Simulation summary

Q: What does PBEsol give for Ti5Ru6Zn (C2/m)?
A: The near-Fermi-level density of states (DOS, window half-width ≈ 0.4 eV) is 0.522 states/eV per atom.

Q: What does HSE03 give for the point defect Pt_{Cu} in Ti5Cu (Cmmm) (1 out of 6)?
A: The near-Fermi-level density of states (DOS, window half-width ≈ 0.4 eV) is 1.022 states/eV per atom.

Q: What does HSE06 give for the point defect I_{Te} in Be2SeTe (I-42d) (1 out of 16)?
A: The calculated widest band gap in the vicinity of the Fermi level is 2.777 eV and the calculated HOMO-LUMO gap is 0.000 eV.

Task: estimate the r²SCAN result for the point defect Cr_{Mn} in stannite CuMn2InSe4 (1 out of 8).
Answer: total spin magnetic moment of the cell 1 Bohr magnetons and maximum spin magnetic moment on a single atom 4.364 Bohr magnetons

Q: What does r²SCAN give for YAg8 (I4/mmm)?
A: The unit-cell edge length a is 8.867 angstrom, the lattice parameter c is 4.258 angstrom, the volumetric mass density is 9.443 g/cm^3, the mean NN distance is 2.886 angstrom and the shortest interatomic distance d_min is 2.862 angstrom.

Q: What does PBEsol give for the CoPtCu(100) surface (I4mm) (10.6 Å thick film)?
A: The WF is 4.8 eV.

Task: estimate the r²SCAN result for the AgBi3O4Br2(110) surface (Amm2) (7.8 Å thick film).
Answer: calculated Eg 2.0 eV

Q: What does rigid-ion Morse (force field) give for Ti3SnO8 (P2)?
A: The cell volume per atom is 11 Å³/atom.

Q: What does HSE06 give for the neutral point defect Vac_{Mg} in MgZnSiO4 (Pmc21) (supercell of 28 atoms)?
A: The calculated widest band gap in the vicinity of the Fermi level is 4.295 eV, the calculated HOMO-LUMO gap is 0.254 eV, the total spin magnetic moment of the cell is 2 Bohr magnetons and the maximum spin magnetic moment on a single atom is 0.323 Bohr magnetons.

Q: What does SevenNet-l3i5 (machine-learned potential) give for a neutral Sr interstitial in Sr3RhN3 (P63/m) (28-atom cell, from the pure elements) (remark: doubtful)?
A: The defect formation enthalpy ΔHf is 1.6 eV.

Q: What does r²SCAN+D3(BJ)-ATM give for the Ba4SrAu(010) surface (P21/m) (16.7 Å thick film)?
A: The WF is 2.3 eV.

Q: What does optB88-vdW give for the neutral point defect Rh_{Ga} (5-fold site) in Ca2Rh4InGa3 (P-4m2) (30-atom host supercell, chemical potentials taken from the elemental phases) (remark: doubtful: it includes the strain energy of another functional's geometry)?
A: The defect formation enthalpy ΔHf is 2.3 eV.

Task: estimate the r²SCAN result for the Ir8Cu(110) surface (I4/mmm) (22.9 Å thick film).
Answer: near-Fermi-level density of states (DOS, window half-width ≈ 0.2 eV) 1.149 states/eV per atom

Task: estimate the r²SCAN result for Cs2Rb2RhO4 (Cm).
Answer: formation energy per atom -1.3 eV per atom

Q: What does r²SCAN+D3(BJ) give for mitrofanovite Pt3Te4 (R-3m)?
A: The near-Fermi-level density of states (DOS, window half-width ≈ 0.4 eV) is 0.311 states/eV per atom.

Task: estimate the LDA result for LaAuAl3Ga3 (P4mm).
Answer: near-Fermi-level density of states (DOS, window half-width ≈ 0.4 eV) 0.271 states/eV per atom